Cu3Ni3Sn2 (space group Fmmm, no. 69), (100) plane strained biaxially by +1.5% / PET-OMat-S (machine-learned potential) / mean atomic volume 14 A^3/atom
Cd3Mg2Se6Zn (space group C222, no. 21) / PBEsol (remark: doubtful) / static dielectric constant ε_0 9
magnesium cyanamide (space group Pnma, no. 62) / N12 / energy relative to the P63/mmc phase 36.95 meV atom⁻¹
CN4Rb4Si (space group C2/m, no. 12) / r2SCAN+SOC (remark: doubtful: it includes the strain energy of another functional's geometry) / ΔE_f -0.4 eV atom⁻¹
AgGe2Ta (space group P4/nmm, no. 129) / HSE06 / elastic stiffness coefficient c33 188.4 GPa / elastic stiffness coefficient c44 54.62 GPa / Voigt-Reuss-Hill Poisson ratio ν_VRH 0.319 / polycrystalline longitudinal sound velocity 4.505 km/s / S-wave velocity of the polycrystalline material 2.323 km/s / Debye temperature from elastic constants 303.0 K
InN4Sc2Y (space group Pmmm, no. 47), (010) plane strained biaxially by +0.75% / r²SCAN / a-axis lattice constant 3.321 Å / cell length b 4.676 Å / c 6.567 Å / density 5.694 g cm⁻³ / mean distance to the closest neighbouring atom 2.320 Å / min. Y–1NN distance 2.338 Å
SeTe5Zn6 (space group Cm, no. 8) / HSE06 / mean interatomic distance between zinc and its 4 nearest neighbouring atoms 2.631 Å
Au2PRbSe4 (space group I222, no. 23), pressurized to 1.5 GPa / LDA / mean atomic volume 25 A^3/atom
ordered ZrSSe0.5Te0.5 (space group P3m1, no. 156) / HSE06 (remark: doubtful: it includes the strain energy of another functional's geometry) / ΔE_f -1.5 eV atom⁻¹
N3Y4 (space group Pm-3m, no. 221) / PBEsol / dimensionless electron–phonon coupling λ_el-ph 0.297 / conduction-electron mean free path at room temperature 6.885 nm
ordered Cd0.25Zn0.75Te (space group P-4m2, no. 115), (001) plane strained biaxially by +1.6% / LDA / mean atomic volume 30 A^3/atom
AuNiPdSn2 (space group P3m1, no. 156), (10-10) plane strained biaxially by +0.5% / LDA (VWN) / density of states within about 0.2 eV of the Fermi energy 0.413 states/eV per atom
Cd6S5Se (space group P31m, no. 157) / Stillinger-Weber (force field) / mean atomic volume 25 A^3/atom
F4N2Ta (space group P-1, no. 2), keeping the VN2F4 lattice / r2SCAN+D3(BJ) / lowest zone-center optical phonon frequency (negative if imaginary) 35.64 cm^-1
Al2Se5 (space group I4/m, no. 87), +1% [100] uniaxial strain / SOGGA11-X / calculated energy gap 3.9 eV
Ga2LaRu2 (space group I4/mmm, no. 139) / PBEsol / density of states within about 0.2 eV of the Fermi energy 0.763 states/eV per atom / directionally averaged bare plasma frequency 3.779 eV / in-plane Drude plasma frequency 3.591 eV / free-carrier plasma energy in the c direction 4.128 eV / orientationally averaged ρλ figure of merit 13.87 10⁻¹⁶ Ω m² / in-plane ρλ product 14.86 10⁻¹⁶ Ω m²